NbS2, isolated sheet by GFN1-xTB (tight binding) (remark: without LO-TO splitting) => highest optical phonon frequency at Γ 357 cm-1
Pb2MgS2Se [I4mm] by PET-OMAD-S (machine-learned potential) (remark: without LO-TO splitting) => highest optical phonon frequency at Γ 306 cm-1
Ti2Hf2Ge3 [C2/m] by MACE-MPA-0 (machine-learned potential) (remark: without LO-TO splitting) => highest optical phonon frequency at Γ 236 cm-1
Ni3Ta2 [P4/nmm] by DFT (PBEsol) (remark: without LO-TO splitting) => highest optical phonon frequency at Γ 250 cm-1
Au3Mg5 [Cmmm] by PET-MAD-S 1.6 (machine-learned potential) (remark: without LO-TO splitting) => highest optical phonon frequency at Γ 345 cm-1
Ag3NO4 [P-43m] by optPBE-vdW (remark: without LO-TO splitting) => highest optical phonon frequency at Γ 772 cm-1
Ni2Co3Cu [Amm2] by PET-OMat-S (machine-learned potential) (remark: without LO-TO splitting) => highest optical phonon frequency at Γ 289 cm-1
PdMgBN [P4/nmm] by PET-OMat-S (machine-learned potential) (remark: without LO-TO splitting) => highest optical phonon frequency at Γ 1431 cm-1
Al6As3Sb2Bi [C2/m] by SevenNet-0 (machine-learned potential) (remark: without LO-TO splitting) => highest optical phonon frequency at Γ 222 cm-1
TaZr4Ge3 [I4/mcm] by PET-OMat-S (machine-learned potential) (remark: without LO-TO splitting) => highest optical phonon frequency at Γ 258 cm-1
RuW6Ta [P4/mmm] by SevenNet-0 (machine-learned potential) (remark: without LO-TO splitting) => highest optical phonon frequency at Γ 172 cm-1
SnCuPd2 [P4/mmm], at 2 GPa by optB88-vdW (remark: without LO-TO splitting) => highest optical phonon frequency at Γ 188 cm-1
Ni3Mo [Pm-3n] by EAM (force field) (remark: without LO-TO splitting) => highest optical phonon frequency at Γ 349 cm-1
Zn3N2 [R-3c] by PET-OMat-S (machine-learned potential) (remark: without LO-TO splitting) => highest optical phonon frequency at Γ 506 cm-1
ULi6O6 [R-3m], uniaxial strain ∥ [1-100]: +2% by DFT (r2SCAN) (remark: without LO-TO splitting) => highest optical phonon frequency at Γ 715 cm-1
BiPbIn [Cm] by PET-OMAD-S (machine-learned potential) (remark: without LO-TO splitting) => highest optical phonon frequency at Γ 98 cm-1
TaHf [Pm-3m] by DFT (LDA) (remark: without LO-TO splitting) => highest optical phonon frequency at Γ 145 cm-1
Si3As4 [P-43m], uniaxial strain ∥ [111]: -3% by DFT (r2SCAN) (remark: without LO-TO splitting) => highest optical phonon frequency at Γ 439 cm-1
CoOs3Nb2 [R-3m] by MACE-MPA-0 (machine-learned potential) (remark: without LO-TO splitting) => highest optical phonon frequency at Γ 255 cm-1
C6H28N6S6Si2 [P-1] by DFT (r2SCAN) (remark: without LO-TO splitting) => highest optical phonon frequency at Γ 3420 cm-1
Sr2In6Ga [P-3m1] by DFT (PBEsol) (remark: without LO-TO splitting) => highest optical phonon frequency at Γ 168 cm-1
MnNa3Cl5 [I4/mcm] by PET-OMat-S (machine-learned potential) (remark: without LO-TO splitting) => highest optical phonon frequency at Γ 315 cm-1
HfZrIr2Co2Cd2 [P-4m2] by DFT (r2SCAN) (remark: without LO-TO splitting) => highest optical phonon frequency at Γ 221 cm-1
Ti2V2C3N [R-3m] by MACE-MPA-0 (machine-learned potential) (remark: without LO-TO splitting) => highest optical phonon frequency at Γ 686 cm-1